[rev-vdW-DF2] α-cristobalite SiO2(101) surface with 4.9 single silanol groups per nm², band of the antisymmetric Hf-Cl stretch of Cl bonded to Hf (mixed with the skeletal bend at Si bonded to four O; 2 modes per cell) at the reacting site after the step Si-O-H* + HfCl4 → Si-O-HfCl3* + HCl (earlier: SiCl4 binds at O-H and loses Cl as HCl, then H2O replaces the grafted group's Cl with OH, releasing HCl (three times)), simulation cell of 1.6 nm² (remark: not checked against measurements; the product may have lower forms; less sure, as it couples to atoms that were held): IIR per cell (E ⊥ surface) = 6.6 km/mol